[r2SCAN+rVV10] Bi/Ir(100) (single adatom): nearest-neighbor Ir distance at the lowest-energy site = 2.78 Å, adsorption height at the most stable site, measured from the clean surface's topmost atom = 2.02 Å, atoms-in-molecules (AIM) charge at the lowest-energy site = 0.59 e, adatom local spin magnetic moment, magnitude, by Hirshfeld analysis at the energetically most favorable site = 0.00 μ_B
[HSE06 on r2SCAN geometries] Ga-Zn-O in the amorphous phase (Ga:Zn at. ratio 2:1), O atom (bonded to 3 Zn; to 1 Ga and 3 Zn without the defect; 2.87 Å from the defect) at an O vacancy with one H 3.0 Å away (charge -1; as H on metal; the missing O was bonded to 2 Ga and 2 Zn; the metals nearest to the vacant site are Ga at 1.1 Å, Ga at 1.7 Å, Zn at 2.5 Å, Ga at 3.2 Å and Zn at 3.4 Å) (remark: such values missed their lab check; a learned potential made the glass; metals trap two of the electrons; includes a lasting rearrangement of the glass): ¹⁷O quadrupole coupling constant (C_Q) = 4.12 MHz
[r2SCAN+rVV10] shorted ZrO2-based FeCAP (Pca21 phase, (111) orientation) with Cr(111) electrodes, 6-cation-layer film, bcc-Cr strained to the film lattice, abrupt monodomain model, polarization referenced to the cubic fluorite phase (remark: not checked against measurements; the electrode is strained by up to 6.5%; an electrode reconstructed): film-center-to-bulk ratio of out-of-plane polarization = 121 %
[BEEF-vdW on rescaled rev-vdW-DF2 geometries] Ta in place of one N atom 0.8 Å below the N-terminated ε-TaN(10-11) surface, Ta relaxes off the site (remark: the same calculation in rev-vdW-DF2 missed its lab check on pure metals; reference state: metastable, as a structure with a displaced host atom lies over 1 eV lower): ΔE_seg (this site minus the equivalent site at 4.8 Å depth) = -6.99 eV